{"formula": "amorphous Si3N4 surface with 4.3 NH2 nm⁻² and 4.3 NH nm⁻²", "case": "reaction Mo(CO)6 → MoC6O6(NH2)* (in which the surface's Si-N bond parts, with what it took from the surface in brackets) at a full inhibitor layer of benzenethiol (bound by PhSH + NH2* → C6H5S* + NH3; 3.4 per nm²), 1.16 nm² surface unit cell", "xc": "r2SCAN+rVV10", "remark": "not checked against measurements; its edge-sharing tetrahedra may be unusually reactive; one patch of a glass that a learned potential made; the slab has a lower form", "E_TS relative to the separated reactants [eV]": 2.46, "activation energy from the adsorbed state [eV]": 2.93, "shift of the transition-state energy by the inhibitor, inhibited less uninhibited surface, each at its best site [eV]": 1.46, "reaction energy from the separated reactants to the adsorbed products [eV]": 0.72}
{"formula": "clean anatase TiO2(101) surface", "case": "ordered monolayer of the sulfonic acid C18H38O3S (R-SO3H → RSO3* + H*, R = octadecyl, H* on a surface anion), Γ = 5.17 molecules nm⁻², 2/cell", "xc": "BEEF-vdW on rev-vdW-DF2 geometries", "remark": "not checked against measurements", "energy change per molecule on reaction of the gas with the uncoated surface (negative if energy is released) [eV]": -2.08}
{"formula": "a free-standing (101) film of 5 cation layers cut from tetragonal (P42/nmc) HfO2", "case": "indexed on a 3.6 × 3.6 × 5.2 Å cell, in-plane lattice relaxed, with areas as cut, bare", "xc": "one-shot HSE06 on r2SCAN+rVV10 orbitals and geometries", "remark": "not checked against measurements; the film left that phase as it relaxed, and what it became depends on the search; the k-mesh can miss a band edge", "average ionization potential of the two surfaces [eV]": 7.92, "E_vac − E_CBM averaged over both faces [eV]": 1.90, "computed band gap E_g (counting any surface states) [eV]": 6.01}
{"formula": "amorphous Al2O3 with 7.2 OH per nm²", "case": "reaction [C5H7O2]* + MoO2Cl2 → Cl* + [C5H7O2]MoO2Cl* at a full inhibitor layer of acetylacetone (enol) (bound by Hacac + OH* → C5H7O2* + H2O; 3.6 per nm²), less one molecule per cell,, 1.11 nm² cell, gas at 10 Pa", "xc": "transition-state theory on r2SCAN+rVV10", "remark": "not checked against measurements; a surface atom is drawn up, over an unknown barrier; from a constrained structure, not a true saddle; one patch of a glass that a learned potential made; the product can fall back, so it assumes a further step that takes 1 s; the slab has a lower form; the top may be a constrained point on the way into the layer; with estimated vibrations", "log10 of the net turnover frequency in s⁻¹ at 250 °C, neglecting competing reactions": -11.0, "log10 of the net turnover frequency in s⁻¹ at 400 °C, neglecting competing reactions": -11.5, "log10 of the net turnover frequency in s⁻¹ at 550 °C, neglecting competing reactions": -11.8}
{"formula": "the reaction CHCHCCH* + O* → CHCCHC* + OH* on Ru(10-11)", "xc": "r2SCAN+rVV10//rev-vdW-DF2", "remark": "not checked against measurements", "reaction energy with each species adsorbed separately [eV]": 0.22}
{"formula": "O_i in a-InGaZnO4 (quench rate 270 K/ps)", "case": "at a site where it rests at charge 0 as a peroxide ion, with O bonded to In at 2.17 Å, In at 2.23 Å, In at 2.24 Å, and O bonded to Ga at 1.90 Å, In at 2.25 Å", "xc": "HSE06", "remark": "a learned potential made the glass; not checked against measurements, and a related check on crystals missed; a single hole may be bound too weakly; one site in one model; a lower form of another sort isn't counted", "transition level ε(0/-) measured down from the CBM [eV]": 0.65, "transition level ε(-/2-) measured down from the CBM [eV]": 1.49, "transition level ε(0/-) measured from the VBM [eV]": 1.75, "transition level ε(-/2-) measured from the VBM [eV]": 0.91}
{"formula": "an extra Li atom in amorphous silicon oxycarbide with 9% C and no H", "case": "charge +1, mean over cells", "xc": "DD-PBE0 on r2SCAN geometries", "remark": "not checked against measurements; the glass is a bond-switching model", "E_m (10 Å, from lowest-energy site) [eV]": 0.84}
{"formula": "reaction [Pd(OH)4(H2O)2](aq) ⇌ [Pd(OH)5(H2O)]⁻(aq) + H⁺(aq)", "xc": "ωB97M-V/C-PCM//B3LYP-D4 with no outer waters and a literature proton hydration energy", "remark": "the same calculation in ωB97M-V/SMD missed its lab check", "pKa (25 °C)": 6.1}
{"formula": "a-SiO2 surface model carrying 1.4 free OH per square nanometre", "case": "one impact of a neutral 35 eV Ar atom, incident along the normal, aimed at a point 0.1 Å from the highest Si atom, on a line that passes 1.28 Å from O at the top and 1.96 Å from H 0.1 Å above the top, slab at 0 K, depths below the host's highest atom, negative above it", "xc": "r2SCAN molecular dynamics", "remark": "one trajectory, not a mean; a learned potential made the glass", "slab kinetic energy at 1 fs [eV]": 0.00, "slab kinetic energy at 6 fs [eV]": 0.00, "slab kinetic energy at 11 fs [eV]": 0.04, "slab kinetic energy at 16.3 fs [eV]": 0.97, "slab kinetic energy at 22.5 fs [eV]": 6.95, "slab kinetic energy at 24 fs [eV]": 9.43}
{"formula": "palladium–hafnium neutral-atom pair in isolation", "case": "lowest state found, referenced to the free atoms", "xc": "scalar-relativistic CCSD(T)", "remark": "not checked against measurements; lacks spin-orbit coupling, which matters here; less sure, as one determinant describes the pair poorly", "potential energy of interaction with the atoms 1.2 Å apart [eV]": 83.23}
{"formula": "wurtzite CoO(0001) with 5.7 bridging OH per nm² (a model of cobalt's native oxide), carrying the product of MoCl5 → MoCl4* + Cl*", "case": "reaction MoCl4* + H2 → MoHCl3* + HCl, A = 1.40 nm², P = 10 Pa", "xc": "transition-state theory on rev-vdW-DF2//r2SCAN+rVV10", "remark": "not checked against measurements; a lower path may exist; a spin crossing wasn't calculated; the precursor's own reaction is doubtful; this method nearly closes the oxide's gap", "Arrhenius activation energy for reaction from the adsorbed state (250 °C) [eV]": 0.84, "log10(k/s⁻¹) from the adsorbed state at 250 °C": 4.6, "log10 of the reaction probability at 250 °C": -12.6}
{"formula": "bare Mo(110) slab", "case": "Mo atom (in ClMoO2; bonded to 2 O and Cl, and to 3 Mo of the surface) of reacted MoO2Cl2 (split into ClMo (on Mo), 2 × O (on Mo) and Cl (on Mo)), coverage 0.89 × 10¹⁴ cm⁻²", "xc": "PBEsol ΔSCF on r2SCAN+rVV10 geometries", "remark": "not checked against measurements; other products may be lower; less sure for a transition metal in a compound", "Mo 3d5/2 core-level shift relative to Mo bonded to 2 O and 2 Cl in gas-phase MoO2Cl2 after adding the work function of the adsorbate-free surface [eV]": -6.62}